First-principles data

| compound | space group | case | theory | remark | defect formation energy E^f for a mid-gap Fermi level [eV] |
|---|---|---|---|---|---|
| AgCuS | Pnma | Ag on Cu's site, in the growth that favours it most | r2SCAN with HSE06 band edges | - | 0.23 |
| AgIn2PSe2 | I-4m2 | In vacancy, in the growth that favours it most | r2SCAN+rVV10 with HSE06 band edges | further charges may be stable | 3.07 |